DFT results

SevenNet-l3i5 (machine-learned potential) predicts that Cr2HfVN4 in R3m, no. 160 has an elastic stiffness constant C44 of 102.8 GPa, a Poisson's ratio ν_H in the Hill approximation of 0.382, a longitudinal wave velocity of the polycrystalline aggregate of 6.996 km/s, a v_t (polycrystal) of 3.055 km/s and an elastic Debye temperature θ_D of 486.3 K.

DFT (r2SCAN) predicts that In5Ga2As7 in R3m, no. 160 has an elastic stiffness constant C44 of 27.71 GPa, a Poisson's ratio ν_H in the Hill approximation of 0.278, an estimated Vickers hardness (empirical correlation) of 4.696 GPa, a longitudinal wave velocity of the polycrystalline aggregate of 4.303 km/s, a v_t (polycrystal) of 2.385 km/s and an elastic Debye temperature θ_D of 264.1 K.

PET-MAD-S 1.6 (machine-learned potential) gives SnSi4 in I41/amd (on the lattice of GeSi4) an elastic stiffness constant C44 of 52.73 GPa, a Poisson's ratio ν_H in the Hill approximation of 0.337, a longitudinal wave velocity of the polycrystalline aggregate of 6.801 km/s, a v_t (polycrystal) of 3.370 km/s and an elastic Debye temperature θ_D of 410.6 K.

PET-OMAD-S (machine-learned potential) predicts that Y2Zn2Cd in P4/mbm, no. 127 has an elastic stiffness constant C44 of 42.61 GPa, a Poisson's ratio ν_H in the Hill approximation of 0.308, a longitudinal wave velocity of the polycrystalline aggregate of 3.999 km/s, a v_t (polycrystal) of 2.105 km/s and an elastic Debye temperature θ_D of 250.9 K.

vdW-DF predicts that Hg2ZnSeTe2 in P3m1 has an elastic stiffness constant C44 of 10.08 GPa, a Poisson's ratio ν_H in the Hill approximation of 0.367, a longitudinal wave velocity of the polycrystalline aggregate of 2.838 km/s, a v_t (polycrystal) of 1.300 km/s and an elastic Debye temperature θ_D of 134.1 K.

PET-OMat-S (machine-learned potential) gives Sr4CdS5 in I4/mmm, no. 139 an elastic stiffness constant C44 of 24.05 GPa, a Poisson's ratio ν_H in the Hill approximation of 0.247, a longitudinal wave velocity of the polycrystalline aggregate of 4.807 km/s, a v_t (polycrystal) of 2.787 km/s and an elastic Debye temperature θ_D of 308.4 K.

DFT (PBEsol) gives Na3N (sodium nitride) in Pm-3m, no. 221 an elastic stiffness constant C44 of 7.10 GPa, a Poisson's ratio ν_H in the Hill approximation of 0.273, a longitudinal wave velocity of the polycrystalline aggregate of 5.444 km/s, a v_t (polycrystal) of 3.044 km/s and an elastic Debye temperature θ_D of 341.1 K.

SevenNet-0 (machine-learned potential) gives Ni7AuSn8 in P-3m1, no. 164 an elastic stiffness constant C44 of 31.52 GPa, a Poisson's ratio ν_H in the Hill approximation of 0.396, a longitudinal wave velocity of the polycrystalline aggregate of 3.823 km/s, a v_t (polycrystal) of 1.588 km/s and an elastic Debye temperature θ_D of 203.1 K.